{"formula": "melt-quenched amorphous InGaZnO4 (quench rate 270 K/ps)", "case": "O atom (bonded to 2 Ga and 2 Zn; 3.88 Å from the defect) at an O vacancy (charge +2; the missing O was bonded to 2 In and 2 Zn; nearest metals In at 2.4 Å, Zn at 2.4 Å, In at 2.4 Å, Zn at 2.5 Å and Zn at 3.2 Å)", "xc": "HSE06 on r²SCAN geometries", "remark": "such values missed their lab check; a learned potential made the glass", "quadrupole coupling C_Q of ¹⁷O [MHz]": 2.80}